Computed values

| Compound | Space group | System | Method | Remark | Result |
|---|---|---|---|---|---|
| β-Ga₂O₃ | - | phosphorus-for-oxygen substitution, O site, CN = 3 (Ga), d_avg = 1.87 Å, M = 1 μB (q = +2), 0 μB (q = +1), metastable at q = +2 | HISS | one charge is never the lowest (negative U); such values missed their lab check | vertical PL energy, conduction band electron captured by the defect at q = +2 2.49 eV; E_abs for electron photoemission to the conduction band from q = +1 (vertical) 4.98 eV |
| trigonal Ni₂Al₃ | P3̄m1, #164 | B trapped at a vacancy of Ni, B coordinated by 8 Al and 3 Ni, vacancy formation energy included, B from B₂H₆ releasing H₂, removed Ni referenced to elemental Ni | r²SCAN+rVV10 on rescaled r²SCAN geometries | not checked against measurements | dissolution energy neglecting zero-point vibrations 2.51 eV; ΔE_sol (with r2SCAN ZPE correction) 2.12 eV |
| bare Ir(111) | - | ordered monolayer of the alkyne C10H18 (R-C≡CH → RCC* + ½ H2, R = octyl), 3.93 molecules per nm², 1 per cell | r²SCAN+rVV10 on rev-vdW-DF2 geometries | this kind of calculation missed its lab check; such changes were mostly too negative | work function shift relative to the uncoated surface -1.88 eV |
| monoclinic HfO₂ | P2₁/c, #14 | defect pair of a niobium-for-hafnium substitution and a lanthanum-for-hafnium substitution, charge +1, spin 1/2, about C1 symmetry, nucleus: Hf with 7 O at 2.02 to 2.22 Å, 2.22 Å from the atom with the most spin | HSE06 hybrid DFT | - | Voronoi atomic spin population ρ -0.005 electrons; integrated d spin density inside the atomic PAW sphere -0.004 electrons |
| wurtzite GaN | - | defect pair of a phosphorus-for-nitrogen substitution and a lithium-for-gallium substitution, minimum-energy configuration at every charge state | HSE06 hybrid DFT | not checked against measurements | V_rel (q = -2, EF = VBM) 13.7 Å^3; relaxation volume at charge -2, Fermi level at the bottom of the conduction band 1.5 Å^3; biaxial strain coefficient of the formation energy ((001) plane, tensile strain positive) in charge state -2, Fermi energy at the valence-band maximum -234 meV/%; first derivative of the defect formation energy with respect to tensile strain, [100] uniaxial stress, q = -2, Fermi level pinned at the top of the valence band -80 meV/% |
| interstitial oxygen near the interface of SiO₂ with Si₀.₇₅Ge₀.₂₅(110) pseudomorphically strained to Si | - | Si₀.₇₅Ge₀.₂₅, 1.8 Å from interface 1, bonding to Si: 2 at charge 0, 2 at charge -2 | TASK | one site in one model; the same calculation in HSE06 missed its lab check | effective U for charge state -1 -1.29 eV |
| hexagonal TaSi₂ | P6₂22, #180 | interstitial oxygen atom, p(H₂O) = p(H₂) = 1 bar, assuming no compound formation | r2SCAN meta-GGA | not checked against measurements | common logarithm of the equilibrium O-to-host atom ratio in solid solution at 100 °C -32.3; common logarithm of the equilibrium O-to-host atom ratio in solid solution at 400 °C -18.8; common logarithm of the equilibrium O-to-host atom ratio in solid solution at 800 °C -12.4 |
| amorphous mixed oxide of indium, gallium and zinc in the atomic proportions 1:1:4 | - | O atom (bonded to 1 Ga and 3 Zn; to 1 Ga and 2 Zn without the defect; 3.44 Å from the defect) at interstitial H (charge +1; as a hydroxyl; nearest metals Zn at 2.4 Å, Zn at 2.4 Å, Zn at 2.5 Å, Zn at 2.7 Å and In at 2.7 Å) | HSE06 on r²SCAN geometries | such values missed their lab check; a learned potential made the glass | ¹⁷O NMR quadrupolar coupling parameter C_Q 1.70 MHz |
| α-cristobalite SiO₂(101) with a single-silanol density of 4.9 nm⁻² | - | band of the skeletal bend at CH bonded to two C and Ru (mixed with the antisymmetric Ru-C stretch of CH bonded to two C and Ru; the lower in wavenumber of 2 such; one mode per cell) at the reacting site before the step O-Ru(EtCp)* + N2H4 → O-Ru(NHNH2)* + EtCpH (earlier: Ru(EtCp)(dmpd) binds at O-H and loses dmpd as Hdmpd; dmpd = 2,4-dimethylpentadienyl), cell area 1.6 nm² | DFT (PBEsol) | such values missed their lab check in r2SCAN+rVV10; another conformer than in r2SCAN+rVV10 | ω_harm 563 cm⁻¹ |
| wet-etch step in which aqueous HF₂⁻ with NH₄⁺ cleaves the Ge-Ge bond of Ge(OH)₃-GeH₃ (cluster model of Ge) | - | associative route in 1 M pre-associated etchant with 3 extra explicit solvent waters | r²SCAN-D4/SMD//B3LYP-D4 | this method missed its lab check; the change with temperature is unreliable; ωB97M-V's barriers for Ge and SiGe are far above those from measured etch rates | decadic logarithm of the Eyring–Polanyi rate per bond in s⁻¹ at 80 °C with the pre-formed etchant complex at 1 mol dm⁻³ -9.4 |
| GaF₃(011̄2) surface at a six-coordinate site | - | reaction Ga(C2H5)* + F* + C2H6(g) → Ga(C2H5)2* + HF(g) at a top Ga atom (originally bonded to 6 F), 2.01 nm² surface cell | RPBE//r²SCAN+rVV10 | not checked against measurements; a state may be metastable | reaction energy of ligand uptake 1.40 eV |
| Ru(0001), with a quarter layer of O in hcp hollows (2×2) | - | Si atom (in Cl3Si; bonded to 3 Cl, and to 2 Ru of the surface) of the adsorbed product of the step Si2Cl6 → SiCl3* + SiCl3* (SiCl3 = trichlorosilyl), coverage 0.99 per nm² | RPBE ΔSCF on r²SCAN+rVV10 geometries | its lab check passed, but had no case like this; the product may have lower forms | BE(Si 2p3/2) relative to the Fermi edge with single-line experimental calibration 101.57 eV |
| an O vacancy with added 2 H near the interface of amorphous Al2O3 on amorphous InGa3Zn2O8 | - | 0.7 Å into the amorphous Al2O3 from interface 1 | HSE06 hybrid DFT | one site in one model; includes a wider rearrangement of the stack; an unsure charge correction; a lower structure may be missing; not checked against measurements | EB (positive = exothermic binding) from 2 atomic H, same charge +2 on both sides of the reaction 3.80 eV |
| m-ZrO₂ | - | defect pair of an yttrium-for-zirconium substitution and a nitrogen-for-oxygen substitution, charge +3, spin 1/2, on the O site with 3 Zr at a mean 2.09 Å, about C1 symmetry, nucleus: O with 4 Zr at 2.13 to 2.27 Å, 2.56 Å from the atom with the most spin | HSE06 hybrid DFT | - | net p-electron spin within the atom's projector augmented-wave sphere 0.014 electrons |
| Al₀.₆₇Sc₀.₃₃N:Ca,Si (2.08 and 2.08 cat%, respectively), layered hexagonal structure with the layers fixed flat | - | fully relaxed, single Al₃₀Sc₁₆SiCaN₄₈ SQS | DFT-LDA | not checked against measurements | unit-cell edge length a 3.422 Å; lattice parameter c 4.229 Å |
| hydroxylated α-Al2O3(0001), with 15.3 bridging OH per nm² | - | band of the bend of OH bonded to two Al (the 3rd highest in wavenumber of 3 such; one mode per cell) at the reacting site after the step O-SiMe3* + Al2Me6 → O-Al2Me5* + SiMe4 (earlier: SiMe3(NMe2) binds at O-H and loses NMe2 as HNMe2), 1.4 nm² cell | rev-vdW-DF2 | such values missed their lab check in r2SCAN+rVV10; the product may have lower forms; less sure, as it couples to atoms that were held | ω_harm 792 cm⁻¹ |
| amorphous Ga-Zn-O with Ga:Zn = 1:1 | - | O atom (bonded to 1 Ga and 2 Zn; 3.74 Å from the defect) at interstitial H (charge -1; as H on metal; nearest metals Ga at 1.5 Å, Zn at 2.1 Å, Ga at 2.7 Å, Zn at 2.9 Å and Ga at 3.1 Å) | r2SCAN meta-GGA | not checked against measurements; a learned potential made the glass; usually not the lowest form at this charge; includes a lasting rearrangement of the glass; without the cell's charged background, about 0.2 eV higher per unit of positive charge; with the core hole its sign may differ | O 1s XPS binding energy shift (initial-state approximation) referenced to the mean of all O sites in the defect-free film -0.51 eV; initial-state oxygen 1s core-electron binding energy minus that of the same atom without the defect 0.02 eV |
| ordered Hf₀.₅Zr₀.₅O₂ | Pc, #7 | defect pair of a fluorine-for-oxygen substitution and a carbon-for-oxygen substitution, polar orthorhombic phase, Hf and Zr in alternate (001) planes, charge 0, spin 1/2, on the O site with 1 Hf and 2 Zr at a mean 2.11 Å and the O site with 2 Hf and 2 Zr at a mean 2.19 Å, about C1 symmetry, nucleus: Hf with 6 O at 2.07 to 2.31 Å and 1 C at 2.26 Å, 2.26 Å from the atom with the most spin | HSE06 hybrid DFT | this charge is never the stable one; the isotropic part lacks core polarization | ¹⁷⁷Hf principal hyperfine coupling constant (smallest in magnitude) 68.8 MHz; hafnium-177 hyperfine interaction tensor eigenvalue with the middle absolute value 70.0 MHz; ¹⁷⁷Hf principal hyperfine coupling constant (largest in magnitude) 108 MHz |
| zircon (ZrSiO₄) | - | defect pair of a nitrogen-for-oxygen substitution and a fluorine-for-oxygen substitution, charge -1, spin 1/2, about Cs symmetry, nucleus: N with 1 Si at 1.63 Å and 2 Zr at 2.06 to 2.15 Å, part of the defect, 4.63 Å from the atom with the most spin | r²SCAN on HSE06 geometries | this charge is never the stable one | CQ(¹⁴N) 0.60 MHz; Voronoi atomic spin population ρ 0.000 electrons |
| h-BN | - | defect pair of a silicon-for-boron substitution and an oxygen-for-nitrogen substitution, at the measured lattice, charge -2, atom: Si with 2 N at 1.79 to 1.86 Å and 2 B at 2.09 to 2.12 Å, part of the defect | HSE06 ΔSCF on r²SCAN geometries | such values missed their lab check; the frozen core may make Si's shifts 10 to 20% too large | Si 2p core-level binding energy shift relative to substitutional Si on the B site in charge state +1 -4.57 eV |
| bond scission in CH₃OH* to give CH₃* and OH* on Mo(321) with a pre-existing N(CH₃)₂ adlayer of density 3.6 nm⁻² | - | surface cell area 1.11 nm² | RPBE//rev-vdW-DF2 | not checked against measurements | energy of reaction with all species adsorbed separately -1.90 eV |
| amorphous Ga-Zn-O with Ga:Zn = 1:2 | - | Ga atom (bonded to 4 O; 3.93 Å from the defect) at an O vacancy (charge +2; the missing O was bonded to 1 Ga and 2 Zn; nearest metals Zn at 2.0 Å, Ga at 2.0 Å, Zn at 2.2 Å, Ga at 3.2 Å and Zn at 3.2 Å) | LAK on r²SCAN geometries | such values missed their lab check; a learned potential made the glass; includes a lasting rearrangement of the glass; the sign means little, as η is near 1 | ⁷¹Ga quadrupolar coupling constant C_Q 9.5 MHz |
| bixbyite In₂O₃ | Ia3̄, #206 | lead-for-indium substitution, indium site of C2 point symmetry, charge q = +1, scattering from mobile carriers omitted, [defect] = 1 × 10²⁶ m⁻³, temperature 300 K, relaxation-time approx. | PBEsol (partly with r²SCAN force constants) + T-matrix and Boltzmann transport | the same calculation in r2SCAN missed its lab check on dopants that give free carriers; the defect's scattering is probably a little low | frequency up to which the spectral thermal conductivity integrates to 50% of κ_lat 1.4 THz; MFP below which phonons contribute 50% of the lattice thermal conductivity 120 nm |
| Si-Si bond cleavage in Si(SiH₃)F₂-SiH₃ (a cluster model of silicon) by HF₂⁻ in aqueous solution | - | no further explicit waters, etchant at 1 mol/L, associative path | LC-ωPBE-D3(BJ)/SMD//B3LYP-D4 | this method missed its lab check; the change with temperature is unreliable; with so few waters the barrier may be far off | common logarithm of the transition-state theory (TST) rate per bond per second in 1 molar etchant at 80 °C 1.9 |
| amorphous In-Ga-O with In:Ga = 3:1 | - | In atom (bonded to 6 O; 2.80 Å from the defect) at interstitial H (charge +1; as a hydroxyl; nearest metals Ga at 2.4 Å, In at 2.6 Å, In at 2.7 Å, In at 2.8 Å and In at 3.1 Å) | r2SCAN meta-GGA | not checked against measurements; a learned potential made the glass; without the cell's charged background, about 0.2 eV higher per unit of positive charge; with the core hole its sign may differ | In 1s XPS binding energy shift (initial-state approximation) referenced to the mean of all In sites in the defect-free film -0.14 eV; initial-state indium 1s core-electron binding energy minus that of the same atom without the defect 0.03 eV |
| bare, unpassivated (100) MgO | - | C atom (bonded to 3 H and Al; one of 2 alike) of intact adsorbed AlMe2(OiPr), θ = 0.71 nm⁻² | PBEsol ΔSCF on r²SCAN+rVV10 geometries | not checked against measurements | ΔBE(C 1s) vs. C bonded to 3 H and Al in AlMe2(OiPr)(g) -1.64 eV |
| gas-phase protolysis MoHCp(CO)3 + HCl → MoCpCl(CO)3 + H2 | - | - | ωB97M-V//ωB97X-D3(BJ) | - | κ_Eckart (highest TS, 100 °C) 1.3; κ_Eckart (highest TS, 200 °C) 1.2; κ_Eckart (highest TS, 300 °C) 1.1; κ_Eckart (highest TS, 400 °C) 1.1 |
| amorphous In-Zn-O with In:Zn = 1:3 | - | O atom (bonded to 2 In and 2 Zn; 3.24 Å from the defect) at an O vacancy holding two H (charge +2; as one H on metal and a hydroxyl; the missing O was bonded to 3 In and 1 Zn; nearest metals Zn at 1.7 Å, In at 2.0 Å, In at 2.6 Å, In at 3.0 Å and In at 3.6 Å) | HSE06 on r²SCAN geometries | such values missed their lab check; a learned potential made the glass; the sign means little, as η is near 1 | ¹⁷O NMR quadrupolar coupling parameter C_Q 2.09 MHz |
| amorphous Ga-Zn-O with Ga:Zn = 1:5 | - | Zn atom (bonded to 4 O; 3.47 Å from the defect) at an O vacancy holding two H (charge 0; as two H on metals; the missing O was bonded to 1 Ga and 3 Zn; nearest metals Ga at 1.6 Å, Zn at 2.1 Å, Zn at 2.2 Å, Zn at 3.0 Å and Zn at 3.5 Å) | r2SCAN meta-GGA | not checked against measurements; a learned potential made the glass; includes a lasting rearrangement of the glass; with the core hole its sign may differ | Zn 1s XPS binding energy shift (initial-state approximation) referenced to the mean of all Zn sites in the defect-free film -0.37 eV; initial-state zinc 1s core-electron binding energy minus that of the same atom without the defect 0.02 eV |
| rutile TiO2 | P42/mnm | Re on Ti's site, net spin 0 μB at charge +3 and 1 μB at charge +2 | DD-r²SCAN | depends on the cell's size; the host also self-traps holes; such values missed their lab check | PL band width W(0 K) for hole capture by the +2 state 0.51 eV |
| trigonal W₂C | P3̄1m, #162 | iridium-for-carbon substitution, most stable of the symmetry-inequivalent sites | r2SCAN meta-GGA | not checked against measurements | heat of solution of iridium (references: bulk Ir, diamond-phase carbon) 4.42 eV |
| cubic CoSi | P2₁3, #198 | B trapped at a vacancy of Co | RPBE on rescaled r²SCAN geometries | not checked against measurements | common logarithm of the vacancy content per matrix atom that puts half of the B in B–vacancy complexes at 100 °C -7.1; common logarithm of the vacancy content per matrix atom that puts half of the B in B–vacancy complexes at 400 °C -4.5; common logarithm of the vacancy content per matrix atom that puts half of the B in B–vacancy complexes at 800 °C -3.4 |